formula; case; functional; remark; result
a-Ta2O5 (4.7 OH/nm²); "surface O atom (bonded to H and Ta, and to Al of the adsorbate; 0.7 Å below the adsorbate-free surface's top heavy atom; one of 2 alike) beside the adsorbed product of the step O-H* + O-AlMe(OiPr)* → (O)2Al(OiPr)* + CH4 (earlier: AlMe2(OiPr) monomer binds at O-H and loses Me as CH4), coverage 0.79 per nm²"; r²SCAN+rVV10; "one small patch, and a learned potential made the glass; the surface is metastable, as it has a lower form; the product may have lower forms"; "bonded O–H distance 0.96 Å; bonded O–Ta distance 2.21 Å; r(O_surf–Al_ads) 1.80 Å"
chlorinated monoclinic HfO2(-111) surface holding 6.9 bridging and 2.3 terminal Cl per nm²; "O atom (bonded to H and C, and to Hf of the surface; donating an H bond to Cl) of intact adsorbed MeOH, coverage 0.76 per nm²"; r²SCAN+rVV10; -; "bonded O–H distance 0.98 Å; bonded O–C distance 1.44 Å; adsorbate–substrate bond distance d(O–Hf) 2.46 Å; H-bond distance between its own H and the accepting Cl atom 2.21 Å; vertical position with respect to the top non-H surface atom prior to adsorption 0.4 Å"
hydroxylated m-ZrO2(-111) at a bridging OH coverage of 4.5 nm⁻²; "surface O atom (bonded to H and Zr; accepting an H bond from O; 0.4 Å above the adsorbate-free surface's top heavy atom) beside intact adsorbed SiH(NMe2)3, coverage 0.75 per nm²"; r²SCAN+rVV10; a bond of the surface opens; "bonded O–H distance 0.96 Å; bonded O–Zr distance 2.07 Å; H···A hydrogen-bond length (accepted from O) 1.94 Å"
hydroxylated anatase TiO2(001), with 4.7 terminal OH per nm²; "O atom (bonded to H and P; donating an H bond to O; O-P 1.53 Å) of intact adsorbed BuPO3H2, coverage 0.78 per nm²"; r²SCAN+rVV10; the real surface's full reconstruction is left out; "bonded O–H distance 1.07 Å; H-bond distance between its own H and the accepting O atom 1.39 Å; vertical position with respect to the top non-H surface atom prior to adsorption 2.1 Å"
amorphous InGaZnO4 with 6.9 OH per nm²; "O atom (in BClHO; bonded to H and B; donating an H bond to O) of the adsorbed product of the step O-BCl2* + H2O → O-BCl(OH)* + HCl (earlier: BCl3 binds at O-H and loses Cl as HCl), coverage 0.86 per nm²"; r²SCAN+rVV10; "one small patch, and a learned potential made the glass; the surface is metastable, as it has a lower form; the product may have lower forms"; "bonded O–H distance 0.99 Å; bonded O–B distance 1.36 Å; H-bond distance between its own H and the accepting O atom 1.76 Å; vertical position with respect to the top non-H surface atom prior to adsorption -0.5 Å"
hydroxylated rutile SnO2(110) with surface densities of 4.7 terminal and 4.7 bridging OH per nm²; "surface O atom (bonded to H and Sn, and to Ga of the adsorbate; donating an H bond to O; 0.1 Å above the adsorbate-free surface's top heavy atom) beside the adsorbed product of the step O-GaMe2* + H2O → O-GaMe(OH)* + CH4 (earlier: GaMe3 binds at O-H and loses Me as CH4), coverage 0.78 per nm²"; r²SCAN+rVV10; the product may have lower forms; "bonded O–H distance 0.98 Å; bonded O–Sn distance 2.10 Å; r(O_surf–Ga_ads) 1.95 Å; H-bond distance between its own H and the accepting O atom 2.02 Å"